Within transition-state theory on PBEsol, a tantalum adatom on palladium (100) (remark: the same calculation in r2SCAN+rVV10 missed its lab check on barriers; the adatom is metastable, as it's lower once it enters or rearranges the surface) is found to have a k_hop per path along the easiest direction (T = 25 °C) of 4.2e-23 s⁻¹, a k_hop per path along the easiest direction (T = 100 °C) of 4.3e-16 s⁻¹, a k_hop per path along the easiest direction (T = 250 °C) of 4.2e-08 s⁻¹ and a k_hop per path along the easiest direction (T = 400 °C) of 0.0011 s⁻¹. a single Au adatom on Rh(111) under 1.5% of biaxial compression was studied in transition-state theory on PBEsol (remark: not checked against measurements; only a scale, as the barrier is under 3 kT), where its k_hop per path along the easiest direction (T = 250 °C) equals 6.3e+10 s⁻¹ and its k_hop per path along the easiest direction (T = 400 °C) equals 1.2e+11 s⁻¹. a single Co adatom on Ru-substituted Cu(111) (Ru in 1/4 of the top layer) was studied in transition-state theory on r2SCAN+rVV10 with PBEsol's prefactor (remark: not checked against measurements; the slab's magnetism may be an artefact; the added element's arrangement is assumed), where its k_hop per path along the easiest direction (T = 25 °C) equals 8.9e+06 s⁻¹, its k_hop per path along the easiest direction (T = 100 °C) equals 1.1e+08 s⁻¹, its k_hop per path along the easiest direction (T = 250 °C) equals 2e+09 s⁻¹ and its k_hop per path along the easiest direction (T = 400 °C) equals 9.7e+09 s⁻¹. a single V adatom on Zn(0001) was studied in transition-state theory on r2SCAN+rVV10 (remark: this method missed its lab check on barriers), where its k_hop per path along the easiest direction (T = 25 °C) equals 1.9e+10 s⁻¹, its k_hop per path along the easiest direction (T = 100 °C) equals 5.8e+10 s⁻¹ and its k_hop per path along the easiest direction (T = 250 °C) equals 2e+11 s⁻¹.